{"formula": "homogeneous gas reaction NbF5 + GeH2 → Nb(GeH2F)F4 (bond insertion)", "xc": "ωB97X-D3(BJ)", "remark": "the bond is only partly broken in the product", "Nb-F distance (broken bond, in the product) [Å]": 2.22, "Nb-F Mayer bond order (broken bond, in the product)": 0.30, "Nb-Ge distance (new bond in the product) [Å]": 2.59, "Nb-Ge Mayer bond order (new bond in the product)": 0.89, "Ge-F distance (new bond in the product) [Å]": 1.88, "Ge-F Mayer bond order (new bond in the product)": 0.57}